Calculated properties

| Compound | Symmetry | System | Functional | Remark | Result |
|---|---|---|---|---|---|
| NbZn2Ag | #123 | - | r2SCAN | - | volumetric mass density 8.770 g cm⁻³; average nearest-neighbor distance 2.775 angstrom; a-axis lattice constant 2.852 angstrom; lattice constant c 7.719 angstrom; ⟨d⟩ from the Zn site to its 12 NNs 2.811 angstrom |
| RbAgCl2 | #129 | - | PBEsol | doubtful: the cell is unstable against strain in DFT | stiffness matrix element C11 16.30 GPa; stiffness matrix element C12 33.15 GPa; stiffness matrix element C13 12.06 GPa; stiffness matrix element C33 38.80 GPa; stiffness matrix element C44 3.79 GPa |
| SrLaAg2Pb2 | #164 | - | r2SCAN | - | volumetric mass density 8.268 g cm⁻³; average nearest-neighbor distance 3.064 angstrom; a-axis lattice constant 4.943 angstrom; lattice constant c 8.131 angstrom; ⟨d⟩ from the Pb site to its 3 NNs 2.855 angstrom |
| ordered YSc0.5In0.5N2 | #65 | -3% [010] uniaxial strain, lateral dimensions fixed | HSE06 | - | calculated minimum direct band gap 1.800 eV; energy difference ΔE with respect to the unstrained lattice 13.36 meV atom⁻¹; stress along the uniaxial loading direction (positive for tension) -11.06 GPa |